Calculated properties

single adatom of Cu on Ta(110) with one quarter of its top-layer sites taken by Si by r2SCAN+rVV10 (remark: this method missed its lab check on metal adatoms; the added element's arrangement is assumed) -> adsorption energy from the free atom (negative if bound) -4.132 eV
single adatom of Co on Ru(0001) with one quarter of its top-layer sites taken by Ni by PBEsol (remark: the same calculation in r2SCAN+rVV10 missed its lab check on metal adatoms; the added element's arrangement is assumed) -> adsorption energy from the free atom (negative if bound) -4.840 eV
a single Cu adatom on Co(0001) with Ge in a quarter of its top layer by RPBE (remark: the same calculation in r2SCAN+rVV10 missed its lab check on metal adatoms; the added element's arrangement is assumed) -> adsorption energy from the free atom (negative if bound) -2.275 eV
lone Cu adatom on Cu(100) strained biaxially by −1.5% by PBEsol (remark: the same calculation in r2SCAN+rVV10 missed its lab check on metal adatoms) -> adsorption energy from the free atom (negative if bound) -3.350 eV
single Mo adatom on one layer of pseudomorphic Ta on W(110) by PBEsol (remark: the same calculation in r2SCAN+rVV10 missed its lab check on metal adatoms; the added element's arrangement is assumed) -> adsorption energy from the free atom (negative if bound) -5.280 eV
single Al adatom on Al(111) at +1.5% biaxial strain by PBEsol (remark: the same calculation in r2SCAN+rVV10 missed its lab check on metal adatoms) -> adsorption energy from the free atom (negative if bound) -3.027 eV
single Pt adatom on the Ni(110) surface by RPBE (remark: the same calculation in r2SCAN+rVV10 missed its lab check on metal adatoms) -> adsorption energy from the free atom (negative if bound) -4.982 eV
isolated Mo atom on 2×1-reconstructed Si(100) with each dimer atom capped by one H by r2SCAN+rVV10 (remark: this method missed its lab check on metal adatoms; the adatom is metastable, as it's lower once it enters or rearranges the surface; it lies within the top layers, so is no ordinary adatom) -> adsorption energy from the free atom (negative if bound) -2.638 eV
single Rh adatom on a pseudomorphic Rh overlayer one atomic layer thick on Ir(111) by r2SCAN+rVV10 (remark: this method missed its lab check on metal adatoms; the program warned about an electronic state; functionals disagree on its spin; the added element's arrangement is assumed) -> adsorption energy from the free atom (negative if bound) -4.159 eV
single Zr adatom on the Mo(110) surface by RPBE (remark: the same calculation in r2SCAN+rVV10 missed its lab check on metal adatoms) -> adsorption energy from the free atom (negative if bound) -5.570 eV
individual Ir adatom on monolayer graphene by rev-vdW-DF2 (remark: the same calculation in r2SCAN+rVV10 missed its lab check on metal adatoms) -> adsorption energy from the free atom (negative if bound) -1.520 eV
a single H adatom on bare β-Si3N4(0001) by HSE06+D3(BJ)//r2SCAN+rVV10 (remark: not checked against measurements; the surface is metastable, as it has a lower form) -> adsorption energy from the free atom (negative if bound) -3.344 eV